First-principles data

| Crystal | Space group | Method | Bulk elastic modulus [GPa] |
|---|---|---|---|
| NdNiGe2 | Cmcm | r2SCAN meta-GGA | 106 |